[SevenNet-0 (machine-learned potential)] rhombohedral RuIr in #166, Pt_Ru center, 1/16 substitution: ΔE_sub = 0.1 eV
[DFT (PBE)] Pb4Sn3S2Se5 in C2, Bi substituting for Sn (next to 6 Se), 1 in 6 (remark: doubtful): ΔE_sub = 0.5 eV
[DFT (PBE)] rhombohedral GaAl3Sb4 in #160, Hg_Ga center, 1/4 substitution: ΔE_sub = 0.9 eV
[optB88-vdW] tetragonal Mg6AgIn in #123, Au_Mg center (next to 4 In and 8 Mg), 1/24 substitution (remark: doubtful: it includes the strain energy of another functional's geometry): ΔE_sub = -0.8 eV
[MACE-MPA-0 (machine-learned potential)] tetragonal YOCl in #129, S_Cl center, biaxial ε_∥ = -1.5% on (001), doping level 1/8 (remark: doubtful: it relaxed to a cell whose proportions differ from the given one's by over 8%): ΔE_sub = 1.5 eV
[DFT (PBEsol)] orthorhombic TiTaAl2 in #65, Hf_Ta center, 1/9 substitution: ΔE_sub = -0.1 eV
[DFT (PBEsol)] monoclinic In2Al3Sb2As3 in #8, Si_Sb center (next to 1 Al and 3 In), 1/6 substitution (remark: doubtful): ΔE_sub = 0.6 eV
[PET-OMat-S (machine-learned potential)] orthorhombic CaMgF4 in #65, Sb_Mg center, 1/4 substitution: ΔE_sub = 5.7 eV
[DFT (PBE)] hexagonal TaMoS2Se2 in #187, As_S center, 1/8 substitution (remark: doubtful: it includes the strain energy of another functional's geometry): ΔE_sub = 1.5 eV
[DFT (PBEsol)] tetragonal LiGaSe2 in #115, Co_Li center, 1/8 substitution (remark: doubtful): ΔE_sub = 2.8 eV
[DFT-LDA] hexagonal HfSTe in #187, Se_S center, 1/8 substitution (remark: doubtful: it includes the strain energy of another functional's geometry): ΔE_sub = 0.4 eV
[SevenNet-l3i5+D3(BJ) (machine-learned potential)] trigonal ZrSnS4 in #164, Se_S center (site 2 of 4), 1/24 substitution: ΔE_sub = 0.3 eV